DFT results

LiCa2FeN2 [P42/mnm]; HSE06; theoretical band gap: 1.8 eV
Sc3IrAl3Ge2 [P-62m]; r2SCAN; bulk modulus: 115 GPa
Al5 Mn3 [I4/mmm]; r2SCAN; density: 4.38 g/cm³; energy above competing phases: 27 meV/atom; cohesive energy: 3.71 eV/atom; states at Fermi level: 0.38 per eV per atom
Mg2 Ni1 Sc1 [Cmcm]; r2SCAN; energy of formation: -0.2 eV per atom
ferric molybdate [Pbcn]; r2SCAN+U; largest atomic moment: 4.03 μB; magnetisation: 0.00 T; lead of parallel spins over the best other order: -7 meV per magnetic atom [experiment: Fe2Mo3O12 (P21/c): ordered moment 4.34 μB (for Fe, neutron diffraction)]
Ge2 N3 Na1 [Cmc2₁]; r2SCAN; lattice thermal conductivity along a at 300 K by the Boltzmann equation in r2SCAN: 25.00 W/(m K); lattice thermal conductivity along b at 300 K by the Boltzmann equation in r2SCAN: 31.48 W/(m K); lattice thermal conductivity along c at 300 K by the Boltzmann equation in r2SCAN: 32.79 W/(m K); free path beyond which half of the heat is carried at 300 K by the Boltzmann equation in r2SCAN: 171.2 nm; mean lattice thermal conductivity with one isotope of each element at 300 K by the Boltzmann equation in r2SCAN: 30.60 W/(m K); share of the heat-carrying phonons' scattering that is by four-phonon collisions at 300 K by the Boltzmann equation in r2SCAN: 6.2 %
Sc6CoTe2 [P-62m], (10-10) surface; r2SCAN; surface energy: 0.8 J/m²
MoAlSi [P3212], (11-22) surface; r2SCAN; work function: 4.5 eV
C15b MgCu₄Sn; r2SCAN, for the best-conducting or the mean polarisation; photon energy at which transitions between bands give an ε2 of 1 for the best-conducting or the mean polarisation: 0.61 eV
Ag1 In1 Mg2 S4 [I4̄2m]; HSE06; energy of formation: -1.1 eV per atom
Sc5 Si2 Te2 [Cmcm]; r2SCAN, quasi-harmonic to first order; mean linear thermal expansion at 300 K by r2SCAN: 13.2 10⁻⁶/K; mean linear thermal expansion from 300 to 1000 K by r2SCAN: 14.1 10⁻⁶/K; mean Grüneisen parameter at 300 K by r2SCAN: 1.41; thermal pressure coefficient at 300 K by r2SCAN: 2.44 MPa/K
Au1 B1 Pd4 [C2/c]; r2SCAN; bulk modulus: 171 GPa
As2 S1 Tb3 (105) [Immm]; r2SCAN+rVV10; work function: 3.1 eV
Al3 Pd4 Sc1 (011̄8) [R3̄m]; r2SCAN; work function: 4.4 eV
Tc1 Ti2 W1 [Fm3̄m]; r2SCAN, with independent particles; film's extinction coefficient k at 193 nm: 2.79; film's refractive index n at 193 nm: 1.03; thickness for an optical density of 3 at 193 nm: 40 nm
yttrium indium oxide (110) [I2₁2₁2₁]; r2SCAN; surface energy: 1.2 J/m²